Calculated properties

YZnIn2 (P4/mmm) | DFT-HSE06 (remark: doubtful: it includes the strain energy of another functional's geometry) | enthalpy of formation: -0.46 eV/atom